Calculated properties

According to a mean-field microkinetic model on RPBE//rev-vdW-DF2 (worse than guessing on published processes), thermal ALD of TiSi2 on Si/Ti-terminated C54-TiSi2(131) (axes a < b < c) from Ti(N(CH3)2)2Cl2, then SiH4 (doses: 10 Pa for 2 s then 100 Pa for 10 s, with 5 s purges) (remark: this model missed its lab check; growth from the precursor alone may be false; the model has no sink for the precursor's carbon, so any that stays limits growth; saturation is unsure, as dense layers rebuild the surface; no growth of TiSi2, with solid SiC favoured; that may be false, as this functional puts deposition too far uphill) has a net Si growth per cycle (100 °C) of 0.00 atoms/nm², a net Ti growth per cycle (100 °C) of 0.00 atoms/nm², a net Si growth per cycle (200 °C) of 0.00 atoms/nm² and a net Ti growth per cycle (200 °C) of 0.00 atoms/nm².